| Crystal | Space group | System | Method | Remark | Cell spin magnetic moment [Bohr magnetons] | max. atomic spin moment ms [Bohr magnetons] |
|---|---|---|---|---|---|---|
| trigonal Ge₅Si | P3m1 | As_Si (site 2 of 2), on 1 of 6 sublattice sites | r²SCAN | doubtful | 0.375 | 0.028 |